Simulation summary

WHfSi2O8 (Imm2)
functional: TASK
remark: doubtful
average electron effective mass: 2.23 m0

CdBe4SSe4 (Imm2, orthorhombic)
functional: DFT (PBEsol)
remark: doubtful
average electron effective mass: 0.42 m0